Calculated properties

| formula | system | method | remark | result |
|---|---|---|---|---|
| Ga dangling bond (backed by three N) with added SH near the interface of Al2O3 on Al0.25Ga0.75N(0001) | d = 0.8 Å into Al$_{0.25}$Ga$_{0.75}$N, interface 1: Ga-polar Al$_{0.25}$Ga$_{0.75}$N(0001)/Al$_2$O$_3$ | TASK | one site in one model; the glass itself may hold the carrier; a lower structure may be missing; the passivant also bonds to other atoms; the passivant doesn't stay bonded at the defect; the defect moves or rebonds away from this site; a nearby site is lower; a lower state of another sort isn't counted; its depth differs with its charge; the same calculation in HSE06 missed its lab check | (+1/0) charge transition level above the VBM of Al$_{0.25}$Ga$_{0.75}$N 0.77 eV |
| N_O near the SiO$_2$/Al$_{0.25}$Ga$_{0.75}$N heterointerface on the polar faces | amorphous SiO$_2$ on Al$_{0.25}$Ga$_{0.75}$N(000$\bar{1}$) (N face), interface no. 2, 2.5 Å from the interface into the SiO$_2$, site with 2 Si nearest neighbours | HISS | one site in one model; the same calculation in HSE06 missed its lab check | (+1/0) charge transition level above the VBM of Al$_{0.25}$Ga$_{0.75}$N 1.68 eV; (0/-1) charge transition level above the VBM of Al$_{0.25}$Ga$_{0.75}$N 2.85 eV |